Q: What does r2SCAN give for chalcopyrite zinc tin diphosphide (I-42d) ((001) plane strained biaxially by +1%)?
A: The volume is 22.8 Å³ per atom.

Q: What does PBEsol give for Mn7Al2O6 (C2/m)?
A: The volume is 10.9 Å³ per atom.

Q: What does PET-OMat-S (machine-learned potential) give for Co10CuNi (Cm)?
A: The volume is 10.9 Å³ per atom.

Task: estimate the SevenNet-l3i5 (machine-learned potential) result for Mo3V2 (P4/mmm).
Answer: volume 14.9 Å³ per atom

Q: What does r2SCAN give for Hf4Fe4Cu2Rh2AlIn3 (Fmm2) (-0.5% biaxial strain in the (001) plane) (remark: doubtful)?
A: The volume is 15.7 Å³ per atom.

Task: estimate the PBEsol result for BaGdS2 (R-3m).
Answer: volume 25.5 Å³ per atom

Q: What does HSE06+D3 give for C2Cl4N3P (Cmcm)?
A: The volume is 20.5 Å³ per atom.

Task: estimate the PBEsol result for PtPd3P (C2/m).
Answer: volume 14.8 Å³ per atom